| Formula | Symmetry | Case | Functional | Remark | Result |
|---|---|---|---|---|---|
| amorphous In-Ga-Zn oxide (In:Ga:Zn = 3:1:2) | - | In atom (bonded to 6 O at 2.08 to 2.32 Å), defect-free, quenched sample 4 | r2SCAN with semicore states | such values missed their lab check, which had only other elements; a learned potential made the glass | ¹¹⁵In quadrupole coupling C_Q (eQV_zz/h) -156 MHz |
| tetragonal TiPbO3 | P4mm | As at the O position (As_O), on the 1b site with 1 Ti neighbours at a mean 1.76 Å | r2SCAN | - | closest arsenic–titanium distance, charge state 0 2.39 Å; displacement of As from the lattice site in charge state 0 0.02 Å; closest arsenic–titanium distance, charge state -1 2.32 Å; displacement of As from the lattice site in charge state -1 0.07 Å |
| Si(100)-(2×1) with 0.5 ML NH2 and 0.5 ML H (one of each on every dimer, NH2 all on one side of the row) | - | band of the rock of NH2 bonded to Si (3 modes per cell) at the reacting site before the step N-H* + SiMe3(NMe2) → N-SiMe3* + HNMe2, 1.2 nm² cell | PBEsol | not checked against measurements | infrared band strength per cell for out-of-plane polarisation 0.9 km/mol |
| a-SiBCN containing 8 at.% H (Si28B24N54C8H10 cell) | - | reaction B-C + NH3 → B-NH2 + H-C of one molecule with one B-C bond, at one 1.72 Å bond picked for a low transition state, with the attacked B bonded to 1 N and 2 C, and the leaving C to 4 B at angles of 87°, 109° and 119° to the bond | PBE0-D3(BJ) on r2SCAN+rVV10 geometries | not checked against measurements; the glass is a bond-switching model; this glass's gap and easiest reactions may be those of defects | pre-reactive complex energy relative to the separated reactants (free molecule and empty glass) -1.49 eV |
| splitting of an adsorbed SiC species into atomic C and atomic Si, both adsorbed on Mo(110) | - | - | rev-vdW-DF2 | this method missed its lab check | forward barrier Ea,fwd, referenced to the adsorbed reactant 0.30 eV |
| zinc-blende Si0.5Ge0.5 | - | B interstitial defect (B_i), an ordered alloy, charge 0, spin 1/2, about Cs symmetry, nucleus: Si with 4 Ge at 2.40 to 2.46 Å, 5.85 Å from the atom with the most spin | r2SCAN on HSE06 geometries | this charge is never the stable one | Voronoi spin population of the atom 0.042 electrons |
| B-Ta2O5 | - | Ru interstitial defect (Ru_i) | DD-RSH-CAM | a lower state may be missing; a further charge may be stable; this method missed its lab check | lowest stable net charge 0.00 e |
| a free-standing (01-11) film of 6 cation layers cut from hexagonal (P-3m1) La2O3 | - | indexed on a 3.9 × 3.9 × 6.1 Å cell, 2×1 cell, with 1 NH3 taken up on each face per 55 Å² cell | r2SCAN+rVV10 | not checked against measurements | surface formation energy (mean of both faces, relative to the crystal and free NH3 at 0 K) 0.68 J/m2; energy relative to the bulk hexagonal (P-3m1) phase and free NH3 at 0 K 193.3 meV per cation; ΔE per adsorbed NH3 with respect to the clean film (negative when adsorption is favored) -0.864 eV |
| ClF3 adsorbed at the a-Si3N4 surface with 4.3 nm⁻² NH2 and 4.3 nm⁻² NH | - | coverage 0.86 per nm², intact | r2SCAN+rVV10 | one small patch, and a learned potential made the glass; the surface is metastable, as it has a lower form; at best metastable, as a reacted form is lower in r2SCAN+rVV10 | Bader charge on the adsorbate (net, positive for electron loss) -0.50 e; adsorption-induced change in vacuum level, ΔE_vac 0.96 eV |
| monoclinic P21/c Hf0.25Zr0.75O2 with 3.12% cation-site Sr doping and 1.56% of O sites vacant for charge compensation | - | stress-free, one quasi-random Zr24Hf7SrO63 cell | r2SCAN | - | mean strain-clamped static permittivity, electronic plus ionic 19.7; smallest principal component of the clamped static dielectric tensor 16.4; intermediate principal value of the clamped static dielectric tensor 20.7; maximum principal static dielectric constant, strain-clamped 22.0 |
| •Ga≡N3 defect near the interface of Si3N4 on polar-face Al0.25Ga0.75N | - | 0.6 Å into the Al0.25Ga0.75N from interface 1, the metal face, (0001), of Al0.25Ga0.75N against Si3N4, total charge 0, reaction: among the atoms of Ga• + HF, a step that breaks Al-H and N-H and forms H-H | r2SCAN+rVV10 | one path at one site in one model; a carrier stays in the bands, so the reacting atoms have another charge; not checked against measurements | reaction energy from isolated reactants to isolated products -0.45 eV |
| non-crystalline In–Ga–Zn oxide with [In]:[Ga]:[Zn] = 1:1:2 | - | In atom (bonded to 5 O at 2.05 to 2.26 Å), defect-free, quenched sample 2 | r2SCAN with semicore states | such values missed their lab check, which had only other elements; a learned potential made the glass | ¹¹⁵In quadrupole coupling C_Q (eQV_zz/h) 121 MHz |
| amorphous Zr2Al2O7 | - | reaction Zr-O + H2O → Zr-OH + H-O of one molecule with one Zr-O bond, at one 1.97 Å bond picked for a low product, with the attacked Zr bonded to 6 O, and the leaving O to 3 Zr at angles of 104° and 146° to the bond | PBE0-D3(BJ) on r2SCAN+rVV10 geometries | a learned potential made the glass; the molecule splits at another bond first; the attacked bond doesn't fully break | computed Γ-point band gap of the product supercell 6.23 eV |
| amorphous HfO2 surface at a coverage of 6.7 OH per nm² | - | Cl atom (in ClMoO2; bonded to Mo; accepting an H bond from O) of the adsorbed product of the step O-H* + MoO2Cl2 → O-MoO2Cl* + HCl, coverage 0.84 per nm² | PBEsol ΔSCF on r2SCAN+rVV10 geometries | its lab check passed, but had no case like this; one small patch, and a learned potential made the glass; the product may have lower forms | Cl 2p3/2 XPS binding energy referred to the vacuum level of the surface before adsorption and calibrated to a single measured peak 203.25 eV |
| polar orthorhombic (Pca21) ZrO2 with La on 3.12% of the cation sites and Nb on 3.12% of the cation sites | - | stress-free, one quasi-random Zr30LaNbO64 cell | HSE06 on r2SCAN+rVV10 geometries | not checked against measurements | computed energy gap (counting any defect levels) 4.64 eV |
| non-crystalline In–Ga–Zn oxide with [In]:[Ga]:[Zn] = 5:1:3 | - | O atom (bonded to 3 In and 1 Zn; 3.24 Å from the defect) at an O vacancy holding one H (charge +1; as H on metal; the missing O was bonded to 3 In and 1 Zn; nearest metals Zn at 1.8 Å, In at 2.2 Å, In at 2.3 Å, In at 2.5 Å and In at 3.6 Å) | r2SCAN | such values missed their lab check; a learned potential made the glass | ¹⁷O QCC (C_Q) -2.56 MHz; EFG asymmetry parameter η 0.57 |
| ReI3 + I channel of gas-phase ReI4 dissociation | - | - | ωB97M-V//ωB97X-D3(BJ) | not checked against measurements | 0 K bond dissociation energy 1.94 eV |
| adsorbate-free W (110) facet | - | Hf atom (in Br4Hf; bonded to 4 Br, and to 4 W of the surface) of reacted HfBr4 (split into Br2Hf (on W) and 2 × Br (on W)), coverage 0.88 per nm² | RPBE ΔSCF on r2SCAN+rVV10 geometries | not checked against measurements; other products may be lower; less sure for a transition metal in a compound | Hf 4f7/2 BE shift from Hf with 4 bonded Br neighbors in HfBr4 vapor (WF of the adsorbate-free surface added) -3.78 eV |
| gaseous Co(NH2)(chd)⁺ | - | quartet, cation of: amido(1,3-cyclohexadiene)cobalt | PBE0-D3(BJ)//ωB97X-D3(BJ) | the doublet is spin-contaminated, so the true gap may differ much; a ground state's spin is unsure | relative electronic energy of the doublet state (quartet = 0) 0.13 eV |
| amorphous In-Ga-Zn oxide (In:Ga:Zn = 2:1:1) | - | O atom (bonded to 2 In, 1 Ga and 1 Zn; 3.05 Å from the defect) at interstitial H (charge +1; as a hydroxyl; nearest metals Zn at 2.2 Å, Ga at 2.4 Å, Zn at 2.4 Å, In at 2.6 Å and In at 2.8 Å) | r2SCAN | such values missed their lab check; a learned potential made the glass | ¹⁷O QCC (C_Q) -2.73 MHz; EFG asymmetry parameter η 0.56 |
| potassium adatom on a free-standing trigonal-prismatic (2H) MoTe2 monolayer | - | - | HSE06 | may be a broken-symmetry spin state; such sites, shapes and spins missed their lab check | μ_spin, net, at charge 0 1 μB |
| free-standing (110) slab of tetragonal (P42/nmc) Hf0.5Zr0.5O2 with 5 cation layers | - | indexed on a 3.6 × 3.6 × 5.2 Å cell, Hf and Zr in alternate planes, bare | HSE06 on r2SCAN+rVV10 geometries | not checked against measurements; the film left that phase as it relaxed, and what it became depends on the search | surface excess energy per unit area relative to the parent crystal, averaged over both sides 1.144 J/m2; relative energy with the bulk monoclinic (P21/c) phase set to zero 499.2 meV per cation; absolute vacuum-level difference between the two surfaces 0.08 eV |
| bixbyite In2O3 | - | Li interstitial defect (Li_i) | r2SCAN | - | closest lithium–oxygen distance, charge state +1 1.82 Å |
| β-Ga2O3 | C2/m | Zr at the Ga position (Zr_Ga), octahedral Ga site, charge +1, no free-carrier scattering, 1e20 defects/cm³, axes b < c < a | PBEsol (partly with r2SCAN force constants) + T-matrix and Boltzmann transport | the same calculation in r2SCAN missed its lab check on dopants that give free carriers; the defect's scattering is probably a little low | a-axis phonon thermal conductivity at 300 K 11.1 W/(m·K); κph (∥ b, T = 300 K) 18.4 W/(m·K); lattice thermal conductivity perpendicular to the ab plane at 300 K 14.1 W/(m·K) |